Simulation summary

According to AM05, Al1 Ir1 Rh1 Zn1 (F-43m) has a formation energy from the elements of -0.68 eV per atom. According to rVV10, diphosphorus triselenide (P2Se3) (P-3m1) (in the As2Se3 lattice) (remark: without LO-TO splitting) has a highest Γ-point phonon frequency of 300 1/cm. According to DFT-PBEsol, Ga1 Ir1 Pd1 Zn1 (F-43m) (remark: without LO-TO splitting) has a highest Γ-point phonon frequency of 201 1/cm. According to r2SCAN+D3(BJ), ordered In0.75Ga0.25Se (R3m) (biaxially strained by -1.5% in the (0001) plane) has a volume per atom of 27.7 Å^3/atom. According to r2SCAN+SOC, As4 Ir1 Ni1 Ru2 Sr2 (C222) (biaxially strained by -1.2% in the (010) plane) has a density of states within about 0.2 eV of the Fermi energy of 0.513 states/eV per atom, a strain-induced change in total energy of 2.689 meV atom⁻¹ and an average in-plane normal stress (+ tensile, − compressive) of -1.906 GPa. At the DFT-r2SCAN level, Ca2 Ga4 Sr1 (Immm) (biaxially strained by +1.2% in the (001) plane) shows a volume per atom of 26.6 Å^3/atom. At the HISS level, Au2 Ca1 Sc1 Ta1 (I-4m2) shows a computed band gap E_g of 0.00 eV. At the DD-RSH-CAM level, H2 I1 La1 (R-3m) shows a computed band gap E_g of 3.61 eV.